First-principles data

Q: What does r2SCAN give for BaAg5 (P6/mmm) (remark: not checked against measurements)?
A: The Ba s contribution to the projected density of states at the Fermi level is 5 %, the Ba p-state weight in the summed PDOS at EF is 1 %, the Ba d-state weight in the summed PDOS at EF is 15 %, the Ag s contribution to the projected density of states at the Fermi level is 46 %, the Ag p-state weight in the summed PDOS at EF is 21 % and the Ag d-state weight in the summed PDOS at EF is 11 %.

Task: estimate the HSE06 on r2SCAN geometries result for an In atom (neighbours O at 2.10, 2.10, 2.13 and 2.14 Å; H at 2.06 Å; nearest metal Zn at 3.05 Å; 2.06 Å from the defect) at interstitial H (charge 0; as H on metal; nearest metals Zn at 1.8 Å, In at 2.1 Å, In at 2.7 Å, Ga at 3.2 Å and In at 3.5 Å) in amorphous InGaZnO4 quenched at 270 K/ps (remark: a learned potential made the glass; the structure isn't a minimum in HSE06; this form is never the stable one in HSE06).
Answer: s-projected atomic spin population (PAW sphere) -0.013 electrons, l = 1 projected spin population in the atom's PAW augmentation sphere 0.006 electrons and local d spin magnetization in the PAW sphere 0.019 electrons

Task: estimate the PBEsol ΔSCF on r2SCAN+rVV10 geometries result for a C atom (in C2H5; bonded to 2 H and C, and to 2 Ru of the surface) of reacted EtI (split into C2H5 (on Ru) and I (on Ru)) on bare Ru(0001) (coverage 0.99 per nm²) (remark: its lab check passed, but had no case like this; other products may be lower).
Answer: C 1s core-electron binding energy (CEBE) from EF on a scale anchored to one measured line 284.10 eV

Task: estimate the LAK on r2SCAN+rVV10 geometries result for substitutionally doped 2H-MoS2 (P63/mmc, Nb on Mo, site fraction 12.5%, N_Nb = 2.3×10²¹ cm⁻³) (layered bulk, neutral dopants in a periodic supercell, undoped r2SCAN+rVV10 lattice parameters, without SOC) (remark: not checked against measurements).
Answer: depth of EF below the valence-band edge for rigid undoped-host bands with the same hole count 0.719 eV and rigid-band density of states at the Fermi level of the undoped host at the same hole concentration 8e+21 per eV per cm³